Calculated properties

(101)-oriented alpha-cristobalite SiO$_2$ with 4.9 Q3 Si-OH surface sites per nm², band of the C-C stretch of CH bonded to two C and Ru (mixed with the bend of CH bonded to two C and Ru; the higher in wavenumber of 2 such; 2 modes per cell) at the reacting site after the step O-H* + RuCpEt(CO)2 → O-Ru(C5H5)(CO)2* + C2H6, 1.6 nm² cell
functional: rev-vdW-DF2
remark: such values missed their lab check in r2SCAN+rVV10; the product may have lower forms
mean harmonic wavenumber weighted by IR intensity: 1346 cm^-1